DFT results

Q: What does r2SCAN give for tetragonal Ti-W compound Ti3W (P4/mmm)?
A: The mean surface energy of the equilibrium morphology is 2.00 J/m2, the proportion of the equilibrium particle surface occupied by the dominant facet type is 27 %, the flatness of the minimum-surface-energy crystal shape is 1.21, the elongation of the equilibrium crystal habit is 1, the sphericity (Wulff construction) is 0.93 and the formation energy E_f of 5 nm NPs is 0.352 eV atom⁻¹.

Task: estimate the r2SCAN result for AlRu2O6 (P42/mnm).
Answer: mean surface energy of the equilibrium morphology 1.38 J/m2, proportion of the equilibrium particle surface occupied by the dominant facet type 57 %, flatness of the minimum-surface-energy crystal shape 1, elongation of the equilibrium crystal habit 1.42 and formation energy E_f of 5 nm NPs -1.615 eV atom⁻¹